First-principles data

LDA gives the (11-20) face of MgPbSnSe₃ [P3m1] (thickness t = 6.2 Å) an electron affinity (EA) of 4.22 eV.

PBEsol predicts that Fe₅Pt₄Ni [Pmmm] has a polycrystalline longitudinal sound velocity of 5.062 km s⁻¹, a transverse acoustic velocity vT in polycrystalline form of 2.700 km s⁻¹ and a Debye temperature from elastic constants of 382.5 K.

N12 gives ordered Hg₀.₅Zn₀.₅S₀.₂₅Te₀.₇₅ [P1] a calculated band-gap energy of 0.00 eV.

LDA predicts that the (11-20) face of ordered Mg₀.₄Cd₀.₆S₀.₂Se₀.₈ [R3m] (thickness t = 8.4 Å) has a calculated minimum direct band gap of 1.690 eV.

PET-MAD-S 1.6+D3(BJ) (machine-learned potential) gives a 2D form of vanadia [C2/m] (1-layer) an energy of cleavage of 0.44 J/m².

r²SCAN predicts that ordered Cd₀.₄Zn₀.₆S₀.₄Se₀.₆ [Imm2] has a unit cell dimension a of 4.029 angstrom, a b lattice parameter of 4.047 angstrom and a lattice parameter c of 29.01 angstrom.

LDA predicts that Sn_Ga in Na₃GaI₄ [I4/mmm] (1 out of 4) (remark: doubtful: it includes the strain energy of another functional's geometry) has an energy of substitution of 1.36 eV.

r²SCAN+SOC predicts that the (010) face of ordered Ga₀.₄Al₀.₆As₀.₈Sb₀.₂ [Imm2] (thickness t = 6.1 Å) (remark: doubtful: it includes the strain energy of another functional's geometry) has a surface energy σ of 0.79 J/m².

r²SCAN predicts that the (001) face of Ba₃Pd₂Zn₄ [C2/m] (thickness t = 8.8 Å) has a surface energy σ of 0.50 J/m².

r²SCAN-L predicts that Te_Se⁰ (next to 6 Sb) in ScSbSeTe₂ [C2/m] (30-atom cell, μi = μi(pure element)) (remark: doubtful: it includes the strain energy of another functional's geometry) has a formation energy of 0.56 eV.

WC predicts that the (11-20) face of BaVF₆ [R-3] (thickness t = 7.4 Å) has a net magnetic moment μ of 0.12 μB per atom.

HSE06 predicts that Cd_Ga (site 1 of 2) in In₃Ga₂AlN₆ [R3] (1 out of 4) has a calculated gap between the highest occupied and lowest unoccupied levels of 0.000 eV.

PET-OMat-S (machine-learned potential) gives ordered Ta₃.₅Nb₀.₅N₃ [C2/m] a Voigt–Reuss–Hill shear modulus of 158.4 GPa, an isotropic Young's modulus in the Voigt–Reuss–Hill (VRH) scheme of 403.9 GPa, a highest phonon frequency at q = 0 for the cell used in the calculation of 620.5 cm⁻¹, a ΔH_mix relative to Nb₄N₃ (I4/mmm) and Ta₄N₃ (I4/mmm) of -5.101 meV/atom, a νH of 0.275 and a polycrystalline longitudinal sound velocity of 5.981 km s⁻¹.

r²SCAN+rVV10 predicts that V₂WRh [P4/mmm] has a D(E) averaged from about 0.4 eV below to about 0.4 eV above EF of 1.024 states/eV per atom.

vdW-DF-C09 gives the (10-10) face of Ta₃W₄Mo₂ [P-3m1] (thickness t = 7.8 Å) a calculated band-gap energy of 0.00 eV.

PBEsol gives Fe_In (site 1 of 2) in bixbyite indium sesquioxide (1 out of 16) (remark: doubtful) a calculated maximum gap around the Fermi energy of 0.812 eV. When undoped In2O3 (cubic, Ia-3) is measured, the band gap is 2.8 eV (direct).

PBEsol predicts that Ge_As (site 3 of 3) in ordered InP₀.₅As₀.₃₇₅Sb₀.₁₂₅ [P3m1] (1 out of 9) has an energy of substitution of 1.01 eV.

rSCAN gives La₂Pd₂Bi [P4/mbm] a D(E) averaged from about 0.4 eV below to about 0.4 eV above EF of 0.582 states/eV per atom.

LDA gives MgCuInTe₃ [Cm] (remark: doubtful: it includes the strain energy of another functional's geometry) an E_f of -0.39 eV/atom.

PET-OMat-S (machine-learned potential) predicts that v_Al⁰ in FeAl₂ [Fddd] (supercell of 48 atoms, under iron-rich conditions) has a formation energy of 1.06 eV.

HSE06 gives Mo_Sn in Au₅Sn [R32] (1 out of 4) (remark: doubtful: it includes the strain energy of another functional's geometry) an energy of substitution of 2.37 eV.

r²SCAN predicts that Co2AlGe2 [C2/m] has a D(E) averaged from about 0.4 eV below to about 0.4 eV above EF of 0.420 states/eV per atom.

r²SCAN predicts that Cu_Ni in Ba₂IrNiO₆ [Fm-3m] (1 out of 4) has a unit cell dimension a of 8.055 angstrom, a mean dopant–neighbour distance over the 6 closest atoms of 2.071 angstrom and a change in average atomic volume of 0.311 %.

mTASK predicts that Hf_Zr (15-fold site) in Zr₂CoGe₂ [C2/m] (doped with 25% hafnium) has a D(E) averaged from about 0.4 eV below to about 0.4 eV above EF of 0.556 states/eV per atom.